Simulation summary

HCO adsorbed on the Mo(110) surface with 2.3 preadsorbed EtCp ligands per nm², A = 1.75 nm² by rev-vdW-DF2 → net atoms-in-molecules (AIM) charge of the adsorbate -1.20 e, work-function difference between the surface with and without the adsorbate 0.07 eV, wavenumber of the stiffest harmonic adsorbate mode 2856 1/cm
CHOH/Ir(100) by rev-vdW-DF2 → net atoms-in-molecules (AIM) charge of the adsorbate -0.06 e, work-function difference between the surface with and without the adsorbate, one adsorbate per 1.19 nm² -0.05 eV, wavenumber of the stiffest harmonic adsorbate mode 3259 1/cm
AlHI(ads) on NiAl(100) with Al termination by rev-vdW-DF2 (remark: some starts fell apart, so it may be short-lived) → net atoms-in-molecules (AIM) charge of the adsorbate -0.70 e, work-function difference between the surface with and without the adsorbate, one adsorbate per 1.0 nm² 0.75 eV, wavenumber of the stiffest harmonic adsorbate mode 1453 1/cm
AlF2/Rh(100) by rev-vdW-DF2 → net atoms-in-molecules (AIM) charge of the adsorbate 0.48 e, work-function difference between the surface with and without the adsorbate, one adsorbate per 1.16 nm² 0.66 eV, wavenumber of the stiffest harmonic adsorbate mode 799 1/cm
HCOO adsorbed on PF3-precovered Ru(0001) with 2.9 PF3 per nm², A = 1.02 nm² by rev-vdW-DF2 → net atoms-in-molecules (AIM) charge of the adsorbate -0.56 e, work-function difference between the surface with and without the adsorbate -0.29 eV, wavenumber of the stiffest harmonic adsorbate mode 2973 1/cm